Calculated properties

Compound, Space group, Case, Functional, Remark, Result
Ca2LaSnN, P4/mmm, -, DFT-r2SCAN, -, density 4.77 g cm⁻³; decomposition energy (negative if stable) -84 meV per atom; E_coh per atom 4.38 eV/atom; DOS at the Fermi level 0.03 per eV per atom
Ca2MoO4, Pbca, -, DFT-HSE06, -, computed smallest direct gap 1.79 eV; density 4.36 g cm⁻³; decomposition energy (negative if stable) 40 meV per atom
Ti2NbZn, I4/mmm, -, DFT-r2SCAN, -, bulk modulus K 125 GPa
G-phase Mg6Ni16Si7, -, -, DFT-r2SCAN, -, total magnetic moment per atom 0.00 μ_B/atom
LiV2N3, Cmcm, -, DFT-PBEsol, -, ΔHf -1.06 eV/atom
Hf3Bi2Sb, Cmcm, -, r2SCAN+rVV10, -, bulk modulus K 104 GPa
Ti6O2N, P-31m, (2-1-11) surface, RPBE, -, H adsorption energy (RPBE) -1.12 eV
Ti3O2, R-3c, -, DFT-r2SCAN, -, bulk modulus K 216 GPa
Ca4AuZr3V8O32, Cm, -, DFT-r2SCAN, -, G 38 GPa; E 103 GPa
CaAgBi, P63/mmc, -, DFT-r2SCAN, -, total magnetic moment per atom 0.00 μ_B/atom
Li4TaO5(110) surface, I4/m, -, DFT-PBEsol, -, surface energy per unit area 0.50 J m-2
Ba2CuO2I, P21/m, (001) surface, r2SCAN+rVV10, -, E_vac − E_VBM 3.98 eV
BaZn2O3, Immm, -, DFT-HSE06, -, HSE06 conduction-band complexity factor 1; HSE06 electron effective mass along the lightest direction 0.31 m_0; maximum eigenvalue of the electron effective mass tensor at the HSE06 level 0.38 m_0; minimum same-k energy spacing from the lowest conduction band to the next near the conduction band minimum in HSE06 2.03 eV; assured HSE06 conduction-band complexity factor 1; assured HSE06 electron DOS effective mass 0.33 m_0
β-In2S3, -, S-site Ge, "the study of a defect (r2SCAN, against HSE06's band edges)", -, defect formation energy at mid-gap on the lowest-energy site under the most favorable growth conditions -0.15 eV
Ca5LaPd6, Cmmm, -, DFT-r2SCAN, -, G 25 GPa; E 65 GPa
Ti3SnN2, P63/mmc, -, DFT-PBEsol, -, surface energy weighted by Wulff facet area fractions 1.53 J m-2; Wulff area fraction of the main facet family 54.6 %; flatness of the crystal's equilibrium form 1; degree of elongation of the equilibrium particle shape 1.2; sphericity Ψ of the equilibrium particle shape 0.94; energy of formation of a 5 nm nanocrystal -1.283 eV/atom
Y2Ni3Si5, Ibam, -, DFT-r2SCAN, -, ΔHf -0.81 eV/atom
NbW2B4, Immm, -, DFT-r2SCAN, -, computed Eg 0.00 eV
BaAs2O6, C2/c, -, HSE06 with spin-orbit coupling, -, computed Eg 4.97 eV
ScMo, P4/nmm, -, r2SCAN+rVV10, -, density 6.05 g cm⁻³; decomposition energy (negative if stable) 31 meV per atom; E_coh per atom 5.08 eV/atom; DOS at the Fermi level 0.68 per eV per atom
NaCl·2H2O(100) surface, P21/c, -, r2SCAN+rVV10, about 0.6 eV more on a face of like energy, E_vac − E_CBM (semilocal DFT) 1.22 eV; IE (semilocal DFT) 6.91 eV
Cs2Li3GaO4, Ibam, -, G0W0 with the Bethe-Salpeter equation (from r2SCAN), -, computed G0W0+BSE optical gap 5.86 eV; lowest direct excitonic transition energy from G₀W₀ and the Bethe–Salpeter equation 5.86 eV; computed exciton binding energy included in the optical gap 0.74 eV
Hf15OsGe16, Cm, without spin polarization, DFT-r2SCAN, -, volume per atom 18.0 A^3/atom
ZnZr6N4, Cmcm, N self-interstitial, DFT-r2SCAN, -, N–host binding energy for a single guest atom 1.59 eV; lattice volume expansion due to a single nitrogen interstitial 2.6 Å³; net spin moment change of the simulation cell after inserting one nitrogen atom 0.00 μ_B